Computed values

Calculations on 8H-SiC (P63mc) (-4.5% uniaxial strain along [0001]) with PET-OMAD-S (machine-learned potential) yield an elastic strain energy of 34.79 meV per atom and a uniaxial stress (tension positive) of -24.11 GPa.
With HSE06, we obtain for Sc2InGaO6 (R3, No. 146) (-2% strain applied along the [0001] axis) a calculated VBM–CBM gap of 4.97 eV.
Calculations on MnFe2Al (I4/mmm, No. 139) (pressurized to 6 GPa) with PBEsol yield a volumetric strain of -2.463 %.
Calculations on ordered W0.5Mo0.5N (P6_3/mmc, No. 194) (-0.75% strain applied along the [0001] axis) with PBEsol yield an average transverse strain of 0.201 %.